1. reactant adduct in the vapor-phase ligand-exchange step Zn(C$_{2}$H$_{5}$)$_{2}$ + AlI$_{3}$ → Zn(C$_{2}$H$_{5}$)I + Al(C$_{2}$H$_{5}$)I$_{2}$, total electron spin 0: ωB97X-D3(BJ) scissile Zn–C bond distance 2.00 Å, Mayer bond order of the Zn–C bond broken in the reaction 0.90, scissile Al–I bond distance 2.47 Å, Mayer bond order of the Al–I bond broken in the reaction 1.12, Zn-I bond distance (bond that forms during the reaction) 3.08 Å, Zn-I MBO (bond formed on reaction) 0.16